Calculated properties

Formula & Space group & Method & Proportion of κ_lat due to interband phonon tunnelling at 300 K (r2SCAN with vdW interactions) [%] & κL,max/κL,min at 300 K (r2SCAN, BTE) & Minimum over directions of the lattice thermal conductivity κl at 300 K from r2SCAN Boltzmann transport [W/m·K] & Mode-averaged phonon linewidth normalized by frequency at 300 K in r2SCAN with van der Waals corrections [%] & Directionally averaged lattice thermal conductivity κL at 300 K from the r2SCAN phonon BTE [W/m·K] \\
\hline
Cs2CdGeSe4 & C2/c & Boltzmann equation in r2SCAN+rVV10 & 40 & 1.35 & 0.27 & 4.8 & 0.32 \\
rubidium potassium indium arsenide (RbK2InAs2) & Cmce & Boltzmann equation in r2SCAN+rVV10 & 19 & 1.53 & 0.66 & 2.9 & 0.86 \\
magnesium cadmium zinc arsenide (MgCdZnAs2) & I4_1/acd & Boltzmann equation in r2SCAN+rVV10 & 40 & 1.17 & 0.76 & 5.7 & 0.84 \\
Ca2CdBi2 intermetallic & Pnma & Boltzmann equation in r2SCAN+rVV10 & 15 & 1.59 & 0.62 & 3.5 & 0.80 \\